We ran PET-MAD-S 1.6 (machine-learned potential) on Ga2In2As3Sb (Amm2) and found that its E_f is -0.33 eV/atom.
When HgMgSe2 (R3m) is calculated with PET-OMat-S (machine-learned potential), the E_f is -0.71 eV/atom.
When InSc2Mg (P4/mmm) is calculated with GGA-PBEsol, the E_f is -0.33 eV/atom.
We ran GGA-PBEsol on Pt2Sc (I4/mmm) and found that its E_f is -0.87 eV/atom.
When AgCaSeCl (R-3m) is calculated with PET-OMat-S+D3(BJ) (machine-learned potential), the E_f is -1.53 eV/atom.
We ran PET-OMAD-S+D3(BJ) (machine-learned potential) on HgMgS2 (R3m) and found that its E_f is -0.86 eV/atom.
When SnCd2S4 (I-42m) is calculated with LDA, the E_f is -0.57 eV/atom.
When Au2LaBaAs2 (P-3m1) is calculated with SCAN (remark: doubtful: it includes the strain energy of another functional's geometry), the E_f is -1.19 eV/atom.
We ran r2SCAN+rVV10 on Sn2HfGeO8 (Pmmm) and found that its E_f is -2.34 eV/atom.
We ran PET-MAD-S 1.6 (machine-learned potential) on Ag3Cu (I4/mmm) and found that its E_f is 0.09 eV/atom.
We ran GGA-PBEsol on Zn2HgMg2Te5 (R3m) and found that its E_f is -0.50 eV/atom.
When AlIrMo3Ti3 (R3) is calculated with TM, the E_f is -0.38 eV/atom.
When wurtzite BP is calculated with LDA, the E_f is -0.45 eV/atom. In the lab, BP (cubic, F-43m) shows a formation enthalpy of -29 kcal/mol (295 K, from violet phosphorus).
We ran RPA@r2SCAN on Li2NaAs (R3m) (remark: doubtful: it includes the strain energy of another functional's geometry) and found that its E_f is -0.69 eV/atom.
When ZnFeBaF6 (P312) is calculated with GGA-PBEsol, the E_f is -2.66 eV/atom.
We ran LDA on Sc2GeO (P6_3/mmc) and found that its E_f is -2.08 eV/atom.
When BaTa2F6 (P-31m) is calculated with LDA, the E_f is -2.90 eV/atom.
When zircon-type VScO4 is calculated with GGA-PBEsol, the E_f is -2.98 eV/atom.
When Al3GaBAs5 (R3m) is calculated with LDA (remark: doubtful: it includes the strain energy of another functional's geometry), the E_f is -0.24 eV/atom.
When CsBaSb (P4/nmm) is calculated with LDA (remark: doubtful: it includes the strain energy of another functional's geometry), the E_f is -0.76 eV/atom.
We ran r²SCAN on Al8PAs6Sb (R3m) and found that its E_f is -0.58 eV/atom.
We ran rev-vdW-DF2 on HfNbSn (I4/mmm) and found that its E_f is -0.20 eV/atom.
When Sn3GeS8 (P1) is calculated with HSE, the E_f is -0.30 eV/atom.
We ran GGA-PBEsol on Sr2ZnPbS4 (P2/m) and found that its E_f is -1.26 eV/atom.